Computed values

Q: What does PET-OMat-S (machine-learned potential) give for a V_Zr⁰ center in ZrNbGe₂Sb₂ in P4mm (pure-element reservoirs, 24-atom supercell)?
A: The energy of formation is 3.79 eV.

Q: What does vdW-DF-cx give for an Irᵢ⁰ center in La₂Ir₄Sn₃Ge in P4̄m2 (pure-element reservoirs, 30-atom supercell) (remark: doubtful: it includes the strain energy of another functional's geometry)?
A: The energy of formation is 0.86 eV.

Task: estimate the PET-OMat-S (machine-learned potential) result for a Liᵢ⁰ center in SnGe₆Si₉ in Pm (pure-element reservoirs, 32-atom supercell).
Answer: energy of formation -0.02 eV

Q: What does PBEsol give for a neutral Sc vacancy in Sc3O in P63/mcm (24-atom cell, Sc-rich)?
A: The energy of formation is 2.30 eV.

Q: What does HSE06 give for a V_F⁰ center in Fr₂RbGaF₆ in Fm3̄m (pure-element reservoirs, 30-atom supercell) (remark: doubtful: it includes the strain energy of another functional's geometry)?
A: The energy of formation is 5.90 eV.

Task: estimate the SOGGA result for a Cuᵢ⁰ center in CsMnO₆At in P312 (pure-element reservoirs, 27-atom supercell).
Answer: energy of formation 2.13 eV

Task: estimate the PET-MAD-S 1.6 (machine-learned potential) result for a Rh_Pt⁰ center in Rh₂Pt in Pnma (24-atom supercell, Rh-rich conditions).
Answer: energy of formation -0.05 eV

Q: What does HSE06 give for a neutral Ti-on-Sn antisite in Ti2CuSn in P4/mmm (32-atom cell, from the pure elements) (remark: doubtful: it includes the strain energy of another functional's geometry)?
A: The energy of formation is 1.97 eV.

Task: estimate the MS0 result for neutral antisite K on the Rb sublattice in RbKCd2As2 in P-3m1 (24-atom host supercell, chemical potentials taken from the elemental phases).
Answer: energy of formation 0.01 eV

Task: estimate the optB86b-vdW result for a Cuᵢ⁰ center in SrZn₂F₆ in C2/m (pure-element reservoirs, 36-atom supercell) (remark: doubtful: it includes the strain energy of another functional's geometry).
Answer: energy of formation 3.42 eV

Task: estimate the r²SCAN result for a V_K⁰ center in CsKO₂ in C2/c (pure-element reservoirs, 32-atom supercell) (remark: doubtful: the cell's symmetry or starting geometry may have kept it from a lower structure).
Answer: energy of formation 2.22 eV

Task: estimate the PBEsol result for a Vac_Ti⁰ center (site 2 of 2) in ScTi₂VO₆ in R3 (pure-element reservoirs, 40-atom supercell).
Answer: energy of formation 2.40 eV